DFT results

crystal & symmetry & functional & remark & result \\
\hline
ordered Sr$_{0.75}$Ca$_{0.25}$ClBr & Cm, No. 8 & r2SCAN & - & electron band mass 0.39 m0 \\
Hf$_4$VMo$_3$Ga$_4$ & I$\bar{4}$2m, No. 121 & PET-OMat-S (machine-learned potential) & - & transverse sound velocity v$_t$ of the polycrystalline aggregate 1.998 km s⁻¹; Debye temperature from elastic constants 258.7 K \\
Ti2Pb & Cmcm & r2SCAN & - & V/N 19 Å^3/atom \\
ZrSn$_2$S$_4$Se$_2$ & Cm, No. 8 & r2SCAN+D3(BJ) & - & electron band mass 0.64 m0 \\
LiTaN$_2$ & I$\bar{4}$2d, No. 122 & r2SCAN & - & V/N 13 Å^3/atom \\
SrMgGaGe2 & I-4m2 & PBEsol & without LO-TO splitting & highest Γ-point phonon frequency 256 1/cm \\
Cu7P & Fm-3m & BLYP & - & E$_{form}$ 0.1 eV atom⁻¹ \\
MgPt$_5$P & P4/mmm, No. 123 & PET-OMat-S (machine-learned potential) & - & lowest zone-centre optic mode frequency (negative when imaginary) 59.31 1/cm \\